epitaxial In0.5Ga0.5As on InP(001) with no misfit strain relaxation, mean line of the regular In atoms inside the InP in a stack | r2SCAN ΔSCF on HSE06 geometries (remark: one small model of the interface; the alloy is an ordered stand-in; includes this model's interface dipole) | In 3d core-level shift vs. InCl3 gas (solid BE from the In0.5Ga0.5As VBM, gas BE from the vacuum level): -9.12 eV
α-arsenic triselenide, interstitial boron (B_i) | r2SCAN+rVV10 with HSE06 band edges (remark: a lower state may be missing; such peaks were too low in GaN) | peak photon energy emitted if hole capture by the 0 charge state is radiative: 0.60 eV
SiHCl3 adsorbed on amorphous Si3N4 with 4.3 NH2 and 4.3 NH per nm², 0.86 intact molecules per nm² | r2SCAN+rVV10 (remark: not checked against measurements; one small patch, and a learned potential made the glass; the surface is metastable, as it has a lower form) | E_ad (negative values indicate attraction to the surface): -0.78 eV
the reaction cyclo[CH(SiH3)CHCHCHCH]* → (Cp)* + SiH3* on Si-terminated C49-TiSi2(021) (axes a < c < b) | harmonic transition-state theory on rev-vdW-DF2 (remark: this method missed its lab check on barriers; the barrier may be too low, as DFT didn't follow the whole path) | log₁₀ of the forward rate constant k_f (s⁻¹) at 200 °C: 2.8 | log₁₀ of the forward rate constant k_f (s⁻¹) at 300 °C: 4.8 | log₁₀ of the forward rate constant k_f (s⁻¹) at 400 °C: 6.2 | log₁₀(k_−1/s⁻¹), reverse step, per site with θ = 1 for each reacting adsorbate, T = 300 °C: 3.1 | log₁₀ of the surface reaction probability per collision from the gas phase at 300 °C: -0.7
the gas-phase dissociation InH3(C2H4)⁻ → InH2(C2H4)⁻ + H | ωB97M-V//ωB97X-D3(BJ) (remark: not checked against measurements) | dissociation energy at 0 K: 2.42 eV
N substituting for S in free-standing monolayer 1T-ZrS2 | HSE06 (remark: the defect holds the carrier little better than the perfect sheet does; such values missed their lab check) | (2+/+) level relative to the valence band maximum: -0.04 eV | (2+/+) level's depth below the conduction band minimum: 2.09 eV | absolute (+2/+1) transition level (vacuum level = 0): -7.15 eV
gas-phase dissociative ionization e⁻ + GaEtCl2 → GaEtCl + Cl⁺ + 2 e⁻ | ωB97M-V//ωB97X-D3(BJ) (remark: not checked against measurements) | 0 K thermochemical threshold energy: 17.34 eV
AlN (wurtzite), In content 33.3% of cation sites, (0001) film, -3% biaxial strain, one Al32In16N48 SQS | PBEsol (remark: not checked against measurements) | a lattice parameter: 3.149 Å | lattice constant c: 5.334 Å
ZnMe2 adsorbed on fluorinated bixbyite In2O3(111), with 10.1 F per nm², 0.56 intact molecules per nm² | r2SCAN+rVV10 (remark: not checked against measurements; the gap nearly closes, so it's sensitive to the cell and method; one of several forms of this termination; at best metastable, as a reacted form is lower in r2SCAN+rVV10) | E_ad (negative values indicate attraction to the surface): -0.85 eV
perovskite SrTiO3 with 4 Ca for Sr in 8 formula units, one quasi-random cell, (110) film at -2% biaxial strain, space group Pm, pseudocubic axes a ≤ b, single domain at 0 K and fixed strain | r2SCAN+rVV10 with PBEsol's Born charges and ε∞ (remark: this method missed its lab check; the perovskite cell's tilts and polarity may come from its cation order; for one orientation of the dopants; the cell is polar, so this may be a frozen ferroelectric's response; omits the quantum motion that keeps real SrTiO3 non-polar) | mean static dielectric constant ε_0: 90.9 | out-of-plane static dielectric constant: 99.1 | static dielectric constant along a: 143 | zero-frequency dielectric constant for E ∥ b: 51.8 | c-axis static dielectric constant: 78.1
polar orthorhombic ZrO2 with both Ge substitution (6.25% of cation sites) and uncompensated O-site vacancies (3.12% of O sites), mechanically free, single Zr30Ge2O62 SQS, monodomain, long axis as 1, polarization as 3, sign of P taken from the fluorite reference | r2SCAN (remark: not checked against measurements) | elastic constant C44: 78 GPa | elastic constant C55: 70 GPa | elastic constant C66: 94 GPa
[MoO(OH)(H2O)4]²⁺ dissolved in water, distorted octahedron, spin multiplicity 2 | B3LYP-D4/C-PCM with no outer waters | length of the O–H bond to the most positive H atom: 0.975 Å | zero point energy E_ZP: 304.8 kJ/mol | coordination number of molybdenum: 6
In–Sb bond oxidation in In(OH)2(H2O)-SbH2 (InSb cluster model) by aqueous Br2, 3 further explicit waters, etchant at 1 mol/L | PBE0-D3(BJ)/SMD//B3LYP-D4 (remark: this method missed its lab check; includes the metal's uptake of water; the metal may hold too few waters) | Gibbs free energy of association of the separated reactants into the reactant complex at 25 °C: -13.0 kJ/mol | ΔG(separated reactants → product complex) at 25 °C: -265.6 kJ/mol
otherwise clean Si(001)-2×1, calculated in a cell of four dimers, reaction H* + H* → H2(g) (recombinative desorption) at neighbouring atoms of two dimers in one row (Si-H and Si-H), cell cross-section 1.18 nm² parallel to the surface | RPBE//r2SCAN+rVV10 (remark: r2SCAN+rVV10 missed its lab check on barriers; a bare dimer is flat rather than buckled in some state; a state with two lone dangling bonds may have a lower, spin-polarized form; an unconfirmed saddle; its electronic state is in doubt) | reverse barrier from the adsorbed products: 0.15 eV
polar orthorhombic (Pca21) ZrO2 with Ca on 3.12% of the cation sites and compensating vacancies on 1.56% of the O sites, (001) film at 0% biaxial strain, one quasi-random Zr31CaO63 cell, uniform polarization reversal through the tetragonal structure | HSE06 on r2SCAN+rVV10 geometries (remark: not checked against measurements) | polarisation switching barrier: 31.5 meV per formula unit
gas-phase dissociation GaMe2(OMe) → GaMe(OMe) + CH3 | ωB97M-V//ωB97X-D3(BJ) (remark: not checked against measurements) | bond dissociation energy at 0 K: 3.19 eV